Simulation summary

Crystal, System, Functional, Remark, Result
"Rh(acac) + GeH4 → RhH(GeH3)(acac) (oxidative addition, gas phase)", acac: acetylacetonate, ωB97X-D3(BJ), "a species has a lower, rearranged form; the bond is only partly broken in the product", "distance in the product between the formerly bonded Ge and H atoms 1.98 angstrom; Mayer bond order of the broken Ge-H bond in the product 0.24; distance between the newly bonded Rh and Ge atoms in the product 2.36 angstrom; Rh-Ge Mayer BO (bond formed, product) 0.87; distance between the newly bonded Rh and H atoms in the product 1.58 angstrom; Rh-H Mayer BO (bond formed, product) 0.72"
transition state of the gas-phase oxidative addition Ir(acac)(CO)2 + GeH4 → IrH(GeH3)(acac)(CO)2, singlet path; acac: acetylacetonate, ωB97X-D3(BJ), -, length of the breaking Ge–H bond 1.71 angstrom; Ge–H Mayer BO (bond being broken) 0.64; interatomic distance R(Ir-Ge) of the incipient bond 2.74 angstrom; MBO of the forming Ir–Ge bond 0.31; interatomic distance R(Ir-H) of the incipient bond 1.73 angstrom; MBO of the forming Ir–H bond 0.35
gas-phase ligand-exchange TS for GeH4 + Al(C2H5)3 → GeH3CH2CH3 + AlH(C2H5)2, on the S = 0 spin surface, ωB97X-D3(BJ), -, length of the breaking Ge–H bond 1.82 angstrom; Ge–H Mayer BO (bond being broken) 0.36; length of the breaking Al–C bond 2.13 angstrom; Al–C Mayer BO (bond being broken) 0.60; interatomic distance R(Ge-C) of the incipient bond 2.34 angstrom; MBO of the forming Ge–C bond 0.46
the transition state in the aqueous oxidation of the Ge-H bond of Ge(SiH3)3-H (a cluster model of SiGe) by H2O2 with HF, "3 further explicit waters, etchant at 1 mol/L, its parts already together, one-step oxidation; at this point: Ge-O forms, H-O forms, Ge-H breaks, O-O breaks and H transfer", B3LYP-D4/C-PCM, -, length of the Ge–H bond to the leaving group 1.650 angstrom; absolute value of the imaginary frequency 937 cm^-1; germanium–oxygen separation along the forming bond 2.978 angstrom; bond angle between the attacking and departing groups 10 degrees